Simulation summary

According to PET-OMat-S+D3(BJ) (machine-learned potential), monoclinic ordered CdSe₀.₅S₀.₂₅Te₀.₂₅ in Pm, no. 6 has a VRH shear modulus G of 12.85 GPa, a polycrystalline Young's modulus (Hill) of 35.42 GPa, a highest Γ-point phonon frequency of the simulation cell of 256.4 1/cm, an energy of mixing ΔE_mix (reference states: Cd₄Se₃Te and Cd₄S₃Te, both in space group Pm) of 4.763 meV/atom, a Poisson's ratio νH in the Hill approximation of 0.378 and a longitudinal wave velocity of the polycrystalline aggregate of 3.466 km s⁻¹. According to r2SCAN meta-GGA, tetragonal ordered Sn₀.₅Si₀.₅P in I4̄2d, no. 122 has a frequency of the lowest Γ-point optical mode (negative values denote imaginary frequencies) of 60.37 1/cm. At the HSE06 hybrid DFT level, monoclinic ordered MgPb₂S₁.₅Se₁.₅ in Cm, no. 8 shows a formation energy of -0.8 eV/atom. According to r2SCAN meta-GGA, tetragonal Ca₂CdZn₂Te₅ in I4̄m2, no. 119 has a hole conductivity effective mass (directional harmonic mean) of 0.536 m₀. According to r2SCAN+SOC, rhombohedral BaCrF₆ in R3̄m, no. 166 has a net spin moment of 0.2 μB per atom. According to r2SCAN+SOC, trigonal ordered Nb₀.₅Ta₀.₅SiC₂ in P3m1, no. 156 (under uniaxial strain of -2.4% in the [112̄0] direction) has a volume per atom of 12 Å^3/atom. At the r2SCAN meta-GGA level, monoclinic ordered PbHf₀.₅Ti₀.₅O₃ in Cm, no. 8 shows a longitudinal wave velocity of the polycrystalline aggregate of 4.703 km s⁻¹, a transverse sound velocity vt of the polycrystalline aggregate of 2.477 km s⁻¹ and a Debye temperature derived from elastic moduli of 340.8 K. At the r2SCAN meta-GGA level, orthorhombic AgHg₂BSe₂S₂ in Pmn2₁, no. 31 (remark: without LO-TO splitting) shows a highest-frequency Γ mode without LO–TO splitting of 648 1/cm. At the r2SCAN+rVV10 level, rhombohedral ordered PbSi₀.₂₅Ge₀.₇₅ in R3m, no. 160 shows a mean density of states in a window of roughly ±0.2 eV centred on EF of 0.360 states/eV per atom. According to DFT-LDA, hexagonal TiSiC₂ in P6₃mc, no. 186 (-4.5% biaxial (101̄0) strain at constant perpendicular cell length) has a theoretical bandgap energy of 0.8 eV. According to DFT (PBEsol), monoclinic TiMoSi₂ in C2/m, no. 12 has an incompressibility of 176 GPa. According to r2SCAN meta-GGA, trigonal CaScLi₂Ga₂ in P3̄m1, no. 164 (constrained to the CaScCu₂Ga₂ lattice) has an average nearest-neighbor distance ⟨dNN⟩ of 2.662 angstrom and a mean bond length between the Li site and its 7 nearest neighbours of 2.692 angstrom.